Calculated properties

AlGaPAs [I-4m2, no. 119]
functional: MACE-MPA-0 (machine-learned potential)
bulk modulus: 89 GPa

HgZnS2 [Pna2_1, no. 33]
functional: DFT-r2SCAN
volume: 23 Å³/atom